DFT results

Compound & Symmetry & System & Method & Remark & Formation enthalpy [eV/atom] & experiment \\
\hline
ordered In$_{0.25}$Ga$_{0.5}$Al$_{0.25}$Sb & Ama2 & - & rSCAN & doubtful: it includes the strain energy of another functional's geometry & -0.24 & - \\
WMoSrS$_{6}$ & C2/m & - & PET-OMAD-S (machine-learned potential) & - & -0.86 & - \\
Sn$_{2}$RhNiLa & P4/nmm & - & r²SCAN+rVV10 & doubtful: it includes the strain energy of another functional's geometry & -0.74 & - \\
VTiMnS$_{4}$ & Cm & - & PET-OMat-S (machine-learned potential) & - & -1.02 & - \\
CoRu$_{3}$WSi$_{5}$ & P4mm & - & r²SCAN+rVV10 & - & -0.40 & - \\
AuKRbBr$_{4}$ & Pmmm & - & MACE-MPA-0 (machine-learned potential) & - & -1.24 & - \\
ZnAl4Sb4S & R3m & - & LDA & doubtful: it includes the strain energy of another functional's geometry & -0.27 & - \\
wurtzite-stannite CZGeS & - & - & SCAN & doubtful: it includes the strain energy of another functional's geometry & -0.56 & - \\
PtCe & Cmcm & - & rSCAN & doubtful: it includes the strain energy of another functional's geometry & -1.11 & formation enthalpy = -207.6 kJ/mol (298 K, high temperature calorimetry) \\
CoMo$_{5}$Ta$_{2}$ & Pmmm & - & HSE06 & - & -0.11 & - \\
Ga6AlP6Sb & R3m & - & r2SCAN & - & -0.47 & - \\
Co$_{3}$Ir$_{3}$W$_{2}$ & Pm & - & r2SCAN & - & -0.17 & - \\
antifluorite K2ReCl6 & Fm-3m & - & MACE-MPA-0 (machine-learned potential) & not the ground state & -1.41 & formation enthalpy = -1.511 eV/atom (cubic, 298 K) \\
Al$_{6}$CoGe$_{2}$ & P$\bar{6}$ & - & PBEsol & - & -0.10 & - \\
ordered In$_{0.8}$Al$_{0.2}$As$_{0.4}$Sb$_{0.6}$ & Imm2 & - & PET-MAD-S 1.6 (machine-learned potential) & - & -0.29 & - \\
ordered Hf$_{0.5}$Zr$_{0.5}$GeO$_{4}$ & Pm & - & SevenNet-l3i5 (machine-learned potential) & - & -2.43 & - \\
Sn$_{2}$TiTe$_{6}$ & R$\bar{3}$ & 33% unlike-species pairs, R$\bar{3}$ ordering & r²SCAN+D3(BJ) & - & -0.34 & - \\
HfAg$_{3}$KTe$_{4}$ & P$\bar{4}$3m & - & LDA & - & -0.36 & - \\
Rb$_{3}$O$_{4}$F & I4/mmm & - & r2SCAN & - & -1.32 & - \\
Al$_{2}$CuPt$_{2}$CoTa$_{2}$ & P$\bar{4}$m2 & - & MACE-MPA-0 (machine-learned potential) & - & -0.48 & - \\
Ru11Si5 & Pm-3m & - & HSE06 & - & -0.35 & - \\
TlAuPd$_{2}$ & Pm$\bar{3}$m & - & r2SCAN & - & -0.15 & - \\
MgHg$_{2}$Te$_{3}$ & I4/mmm & - & PBEsol & - & -0.30 & - \\
AgPt$_{5}$Si & P4/mmm & - & HSE06 & - & -0.37 & - \\
AlTa$_{5}$ & Cmmm & - & PBEsol & - & -0.06 & - \\
RuMn$_{5}$ & P$\bar{6}$2m & - & PBEsol & - & -0.01 & - \\
Ni$_{3}$CoGeSi$_{3}$ & Pm & - & PBEsol & - & -0.55 & - \\
ordered Mg$_{0.2}$Cd$_{0.4}$Hg$_{0.4}$S & C2/m & - & PET-OMAD-S (machine-learned potential) & - & -0.52 & - \\
Sn$_{2}$CuPd$_{9}$ & P4/mmm & - & SOGGA & doubtful: it includes the strain energy of another functional's geometry & -0.36 & - \\
MgPt$_{2}$Zr & P4$_{2}$/mmc & - & HSE06 & - & -1.02 & - \\
Pb$_{2}$Ag$_{2}$La & I4/mmm & - & SG4 & - & -0.22 & - \\
VAlO3 & P63/mmc & - & r2SCAN & - & -2.97 & - \\